Within PET-OMat-S (machine-learned potential), Zr2BTe [R-3m] is found to have a Hill-averaged shear modulus GH of 70.82 GPa, a Hill Young's modulus EH of 175.9 GPa, a second-order elastic constant C11 of 194.1 GPa, a second-order elastic constant C12 of 63.12 GPa, a second-order elastic constant C13 of 71.87 GPa and a second-order elastic constant C33 of 222.2 GPa.
TiAs2O6ClF [P3] was studied in SevenNet-l3i5+D3(BJ) (machine-learned potential), where its Hill-averaged shear modulus GH equals 15.76 GPa, its Hill Young's modulus EH equals 35.36 GPa, its highest Gamma-point phonon wavenumber of the calculated cell equals 901.4 cm⁻¹ and its Poisson's ratio (Voigt–Reuss–Hill average) equals 0.122.
Sn3TeSeI2 [Cm] was studied in DFT (PBEsol), where its Hill-averaged shear modulus GH equals 10.36 GPa, its Hill Young's modulus EH equals 26.30 GPa, its highest Gamma-point phonon wavenumber of the calculated cell equals 148.5 cm⁻¹, its enthalpy of mixing ΔH_mix from the C2/m end members Sn3Se2I2 and Sn3Te2I2 equals 1.926 meV atom⁻¹, its Poisson's ratio (Voigt–Reuss–Hill average) equals 0.270 and its aggregate compressional wave velocity VP equals 2.421 km/s.
Within DFT (PBEsol), KLi2Sb [R3m] is found to have a Hill-averaged shear modulus GH of 9.91 GPa, a Hill Young's modulus EH of 25.03 GPa, a second-order elastic constant C11 of 56.60 GPa, a second-order elastic constant C12 of 8.71 GPa and a second-order elastic constant C13 of 0.80 GPa.
Within PET-OMat-S (machine-learned potential), LaAlSe2 [Pmn2_1] is found to have a Hill-averaged shear modulus GH of 33.86 GPa, a Hill Young's modulus EH of 83.66 GPa, a Poisson's ratio (Voigt–Reuss–Hill average) of 0.235, an aggregate compressional wave velocity VP of 4.232 km/s, an isotropic aggregate VS of 2.489 km/s and a Debye temperature from elastic constants of 282.4 K.
FeGa2Se4 [I-42m] was studied in PET-OMat-S (machine-learned potential), where its Hill-averaged shear modulus GH equals 20.48 GPa, its Hill Young's modulus EH equals 51.81 GPa, its highest Gamma-point phonon wavenumber of the calculated cell equals 255.1 cm⁻¹, its Poisson's ratio (Voigt–Reuss–Hill average) equals 0.265, its aggregate compressional wave velocity VP equals 3.623 km/s and its isotropic aggregate VS equals 2.049 km/s.
Within PET-MAD-S 1.6 (machine-learned potential), InAl2PSb2 [P3m1] is found to have a Hill-averaged shear modulus GH of 27.05 GPa, a Hill Young's modulus EH of 69.75 GPa, a second-order elastic constant C11 of 90.44 GPa, a second-order elastic constant C12 of 36.19 GPa, a second-order elastic constant C13 of 32.68 GPa and a second-order elastic constant C33 of 113.7 GPa.
Within DFT (PBEsol), CdAlAsSe [R3m] is found to have a Hill-averaged shear modulus GH of 26.06 GPa, a Hill Young's modulus EH of 68.49 GPa, a second-order elastic constant C11 of 99.00 GPa, a second-order elastic constant C12 of 41.46 GPa and a second-order elastic constant C13 of 39.00 GPa.
K2GaInO4 [P2/m] was studied in DFT (PBEsol), where its Hill-averaged shear modulus GH equals 54.60 GPa, its Hill Young's modulus EH equals 139.8 GPa, its Poisson's ratio (Voigt–Reuss–Hill average) equals 0.280, its aggregate compressional wave velocity VP equals 5.910 km/s and its isotropic aggregate VS equals 3.265 km/s.
Sr2PdZn [R3m] was studied in MACE-MPA-0 (machine-learned potential), where its Hill-averaged shear modulus GH equals 10.26 GPa, its Hill Young's modulus EH equals 26.76 GPa, its second-order elastic constant C11 equals 48.56 GPa, its second-order elastic constant C12 equals 25.25 GPa, its second-order elastic constant C13 equals 10.38 GPa and its second-order elastic constant C33 equals 28.90 GPa.
Within PET-MAD-S 1.6 (machine-learned potential), Zr4C3N [P4/mmm] is found to have a Hill-averaged shear modulus GH of 157.6 GPa, a Hill Young's modulus EH of 379.3 GPa, a second-order elastic constant C11 of 412.0 GPa, a second-order elastic constant C12 of 143.6 GPa, a second-order elastic constant C13 of 84.97 GPa and a second-order elastic constant C33 of 467.6 GPa.
Within BEEF-vdW, ZnAl2SnN4 [I-42m] is found to have a Hill-averaged shear modulus GH of 89.30 GPa, a Hill Young's modulus EH of 225.7 GPa, a second-order elastic constant C11 of 225.8 GPa, a second-order elastic constant C12 of 124.8 GPa and a second-order elastic constant C13 of 124.4 GPa.
Hf4FeNi [P4/mmm] was studied in PET-OMat-S (machine-learned potential), where its Hill-averaged shear modulus GH equals 44.88 GPa, its Hill Young's modulus EH equals 120.3 GPa, its second-order elastic constant C11 equals 218.8 GPa, its second-order elastic constant C12 equals 72.19 GPa, its second-order elastic constant C13 equals 96.70 GPa and its second-order elastic constant C33 equals 165.9 GPa.
NaRbK2OI2 [I4mm] was studied in DFT-LDA, where its Hill-averaged shear modulus GH equals 6.12 GPa, its Hill Young's modulus EH equals 16.66 GPa, its second-order elastic constant C11 equals 41.47 GPa, its second-order elastic constant C12 equals 8.87 GPa and its second-order elastic constant C13 equals 10.07 GPa.
ScGaF6 [R-3] was studied in DFT (PBEsol), where its Hill-averaged shear modulus GH equals 29.55 GPa, its Hill Young's modulus EH equals 54.94 GPa, its second-order elastic constant C11 equals 52.83 GPa, its second-order elastic constant C12 equals -28.27 GPa and its second-order elastic constant C13 equals 12.25 GPa.
Within SevenNet-l3i5 (machine-learned potential), MgAg2SnS4 [I-42m] is found to have a Hill-averaged shear modulus GH of 14.90 GPa, a Hill Young's modulus EH of 40.74 GPa, a second-order elastic constant C11 of 60.16 GPa, a second-order elastic constant C12 of 46.68 GPa, a second-order elastic constant C13 of 44.12 GPa and a second-order elastic constant C33 of 69.42 GPa.
HfPb2GeO8 [Imm2] was studied in DFT (PBEsol), where its Hill-averaged shear modulus GH equals 62.22 GPa, its Hill Young's modulus EH equals 166.6 GPa, its Poisson's ratio (Voigt–Reuss–Hill average) equals 0.339, its aggregate compressional wave velocity VP equals 5.383 km/s and its isotropic aggregate VS equals 2.657 km/s.
Nb3Ru2Mo [Amm2] was studied in PET-OMat-S (machine-learned potential), where its Hill-averaged shear modulus GH equals 76.68 GPa, its Hill Young's modulus EH equals 205.0 GPa, its Poisson's ratio (Voigt–Reuss–Hill average) equals 0.337, its aggregate compressional wave velocity VP equals 5.655 km/s, its isotropic aggregate VS equals 2.804 km/s and its Debye temperature from elastic constants equals 369.0 K.
HfPtGa [P63/mmc] was studied in MACE-MPA-0 (machine-learned potential), where its Hill-averaged shear modulus GH equals 54.44 GPa, its Hill Young's modulus EH equals 146.3 GPa, its second-order elastic constant C11 equals 297.0 GPa, its second-order elastic constant C12 equals 163.9 GPa, its second-order elastic constant C13 equals 97.51 GPa and its second-order elastic constant C33 equals 177.0 GPa.
Within rVV10, TiPt2S2Se4 [Cm] is found to have a Hill-averaged shear modulus GH of 23.49 GPa, a Hill Young's modulus EH of 59.70 GPa and a Poisson's ratio (Voigt–Reuss–Hill average) of 0.271.
beta-tellurium trioxide (pressurized to 2 GPa) was studied in PET-OMAD-S (machine-learned potential), where its Hill-averaged shear modulus GH equals 84.70 GPa, its Hill Young's modulus EH equals 198.2 GPa, its second-order elastic constant C11 equals 187.0 GPa, its second-order elastic constant C12 equals 3.06 GPa, its second-order elastic constant C13 equals 85.05 GPa and its second-order elastic constant C33 equals 232.2 GPa.
Within PET-OMAD-S (machine-learned potential), CaPt3B [P4mm] is found to have a Hill-averaged shear modulus GH of 39.06 GPa, a Hill Young's modulus EH of 108.8 GPa, a second-order elastic constant C11 of 228.8 GPa, a second-order elastic constant C12 of 144.0 GPa, a second-order elastic constant C13 of 142.6 GPa and a second-order elastic constant C33 of 207.4 GPa.
Within DFT (PBEsol), InGaAlN3 [Cm] is found to have a Hill-averaged shear modulus GH of 88.51 GPa, a Hill Young's modulus EH of 226.8 GPa, a Poisson's ratio (Voigt–Reuss–Hill average) of 0.281, an empirically predicted hardness HV of 13.36 GPa and an aggregate compressional wave velocity VP of 7.125 km/s.
NiAgCu3Al2 [Cm] was studied in MACE-MPA-0 (machine-learned potential), where its Hill-averaged shear modulus GH equals 39.12 GPa, its Hill Young's modulus EH equals 106.3 GPa, its highest Gamma-point phonon wavenumber of the calculated cell equals 298.0 cm⁻¹, its Poisson's ratio (Voigt–Reuss–Hill average) equals 0.359, its aggregate compressional wave velocity VP equals 4.905 km/s and its isotropic aggregate VS equals 2.300 km/s.